Computed values

## Ca2 Co1 O6 Sc1 [P2₁/c, no. 14]
r2SCAN+U results
first-neighbor distance r(Co–O): 1.85 angstrom
first-neighbor distance r(Sc–O): 2.05 angstrom
first-neighbor distance r(Ca–O): 2.34 angstrom

## Cl8 Fe2 Li1 Tl1 [C2/m, no. 12]
r2SCAN+U+rVV10 results
first-neighbor distance r(Fe–Cl): 2.19 angstrom
first-neighbor distance r(Li–Cl): 2.48 angstrom
first-neighbor distance r(Tl–Cl): 3.19 angstrom

## Cu7 Pt5 [P2, no. 3]
r2SCAN meta-GGA results
first-neighbor distance r(Pt–Cu): 2.57 angstrom
minimum Cu–Cu interatomic distance: 2.63 angstrom

## Mg5 Pt3 [I4/mcm, no. 140]
r2SCAN meta-GGA results
minimum Mg–Mg interatomic distance: 2.66 angstrom
minimum Pt–Pt interatomic distance: 2.66 angstrom
first-neighbor distance r(Mg–Pt): 2.69 angstrom

## Bi1 C1 Hf3 [Cmcm, no. 63]
r2SCAN meta-GGA results
first-neighbor distance r(Hf–C): 2.27 angstrom
first-neighbor distance r(Hf–Bi): 2.99 angstrom

## C₃₀H₃₀ClNO₆S [P1, no. 1]
r2SCAN+rVV10 results
first-neighbor distance r(C–H): 1.08 angstrom
first-neighbor distance r(C–O): 1.21 angstrom
minimum C–C interatomic distance: 1.34 angstrom
first-neighbor distance r(C–N): 1.41 angstrom
first-neighbor distance r(O–S): 1.44 angstrom
first-neighbor distance r(C–Cl): 1.74 angstrom

## La6Te3SeS2 [C2/m]
r2SCAN+rVV10 results
first-neighbor distance r(La–S): 2.93 angstrom
first-neighbor distance r(La–Se): 3.00 angstrom
first-neighbor distance r(La–Te): 3.22 angstrom

## O14 P5 Yb1 [C2/c, no. 15]
r2SCAN meta-GGA results
first-neighbor distance r(P–O): 1.46 angstrom
first-neighbor distance r(Yb–O): 2.24 angstrom

## Br3 F2 Pu2 [C2/m, no. 12]
r2SCAN+U results
first-neighbor distance r(Pu–F): 2.39 angstrom
first-neighbor distance r(Pu–Br): 2.99 angstrom

## C₁₉H₁₂O₂S [P1̄, no. 2]
r2SCAN+rVV10 results
first-neighbor distance r(C–H): 1.08 angstrom
first-neighbor distance r(C–O): 1.22 angstrom
minimum C–C interatomic distance: 1.38 angstrom
first-neighbor distance r(C–S): 1.73 angstrom

## Au1 La1 Sn1 Sr1 [F4̄3m, no. 216]
r2SCAN meta-GGA results
first-neighbor distance r(La–Au): 3.39 angstrom
first-neighbor distance r(Sr–Au): 3.39 angstrom
first-neighbor distance r(Sr–Sn): 3.39 angstrom

## Ba2 Cl1 O3 Tb1 [P4/nmm, no. 129]
r2SCAN meta-GGA results
first-neighbor distance r(Tb–O): 2.16 angstrom
first-neighbor distance r(Ba–O): 2.49 angstrom
first-neighbor distance r(Tb–Cl): 3.07 angstrom